Computed values

CaPt₂ScTi (I-4m2, no. 119) by DFT (r2SCAN) -> density of states within about 0.4 eV of the Fermi level 0.734 states/eV per atom